DFT results

When HfTi2V6Mn3 (No. 71) (biaxial ε∥ = -2.4%, (001) plane) is calculated with HSE06, the density of states within about 0.4 eV of the Fermi level is 0.650 states/eV per atom, the energy relative to the unstrained cell is 19.66 meV/atom and the mean in-plane stress, positive in tension is -9.986 GPa.
When Sc2O3 (C2/m) is calculated with r2SCAN, the formation energy is -3.79 eV/atom. When Sc2O3 (Ia-3) is measured, the formation enthalpy is -1908.7 kJ/mol (298 K).
We ran vdW-DF3-opt2 on zinc-blende SiGe and found that its volume is 21.5 Å³/atom.
When Ga8P7As (No. 156) is calculated with HSEsol, the calculated band gap is 1.76 eV.